Simulation summary

## Au2PdGa in Fmmm
r²SCAN results
average atomic basin volume of gold from Bader analysis: 18.8 Å^3
average atomic basin volume of palladium from Bader analysis: 15.8 Å^3
average atomic basin volume of gallium from Bader analysis: 11.8 Å^3

## Ba4SrTe5 in I4/mmm
r2SCAN+rVV10 results
average atomic basin volume of barium from Bader analysis: 29.4 Å^3
average atomic basin volume of strontium from Bader analysis: 22.2 Å^3
average atomic basin volume of tellurium from Bader analysis: 56.1 Å^3

## BaMg6Ge2 in P4/mmm
r²SCAN results
average atomic basin volume of barium from Bader analysis: 27.8 Å^3
average atomic basin volume of magnesium from Bader analysis: 17.4 Å^3
average atomic basin volume of germanium from Bader analysis: 41.7 Å^3

## LaRhGa3 in Cmcm
r²SCAN results
average atomic basin volume of lanthanum from Bader analysis: 21.9 Å^3
average atomic basin volume of rhodium from Bader analysis: 21.8 Å^3
average atomic basin volume of gallium from Bader analysis: 17.9 Å^3